According to r²SCAN, Mn2FeCo (#216) has an orbital-resolved DOS at E_F for Mn 3d (eV⁻¹ per Mn atom) of 0.72, an orbital-resolved DOS at E_F for Fe 3d (eV⁻¹ per Fe atom) of 1.12 and an orbital-resolved DOS at E_F for Co 3d (eV⁻¹ per Co atom) of 0.27. According to r²SCAN, La6MgIn5 (Cmmm) has an orbital-resolved DOS at E_F for La 5d (eV⁻¹ per La atom) of 0.86, an orbital-resolved DOS at E_F for La 4f (eV⁻¹ per La atom) of 0.071, an orbital-resolved DOS at E_F for In 5s (eV⁻¹ per In atom) of 0.033 and an orbital-resolved DOS at E_F for In 5p (eV⁻¹ per In atom) of 0.26. According to r2SCAN+rVV10, La2CoC (Immm) has an orbital-resolved DOS at E_F for La 5d (eV⁻¹ per La atom) of 0.71, an orbital-resolved DOS at E_F for La 4f (eV⁻¹ per La atom) of 0.081, an orbital-resolved DOS at E_F for Co 3d (eV⁻¹ per Co atom) of 0.93 and an orbital-resolved DOS at E_F for C 2p (eV⁻¹ per C atom) of 0.20. At the r²SCAN level, Pt8As (#139) shows an orbital-resolved DOS at E_F for Pt 5d (eV⁻¹ per Pt atom) of 1.07, an orbital-resolved DOS at E_F for As 4s (eV⁻¹ per As atom) of 0.065 and an orbital-resolved DOS at E_F for As 4p (eV⁻¹ per As atom) of 0.14.